First-principles data

The (101) surface plane of Ti₂Mo₂Ru intermetallic (space group I4/mmm) (terminated by a half layer of Ru, with Mo beneath) was studied in r²SCAN, where its surface energy σ equals 3.19 J m-2.